## alpha-Al<sub>2</sub>O<sub>3</sub> [R-3c], Cr<sub>Al</sub> defect, charge +1, spin 1, about C1 symmetry, nucleus: O with 1 Cr at 1.87 Å and 3 Al at 1.88 to 2.01 Å, 1.87 Å from the atom with the most spin
HSE06 hybrid DFT results
¹⁷O HFC principal value A<sub>ii</sub> (lowest in magnitude): 2.24 MHz
¹⁷O principal hyperfine coupling constant (middle by magnitude): -2.38 MHz
¹⁷O A-tensor eigenvalue of largest magnitude: 7.30 MHz
core correction A<sub>1c</sub> to the ¹⁷O Fermi-contact hyperfine coupling: 0.61 MHz